Formula & Space group & System & Functional & Result \\
\hline
Nb5Ag & Cmmm & [100] axis strained uniaxially by -1.5% & r²SCAN & maximum first-shell bond length around niobium 3.396 Å; strain averaged over the two transverse directions 0.522 % \\
Ta3Nb5Au2 & Amm2 & at 4 GPa & r²SCAN & maximum first-shell bond length around niobium 3.443 Å; relative volume change -2.064 % \\
NbS2F2 & P-1 & at 1 GPa & r2SCAN+D3(BJ) & maximum first-shell bond length around niobium 2.140 Å; relative volume change -2.909 % \\
Nb3B4 & Immm & biaxial ε_∥ = -1.6%, (100) plane & r²SCAN & maximum first-shell bond length around niobium 2.523 Å; strain perpendicular to the (100) plane 0.811 % \\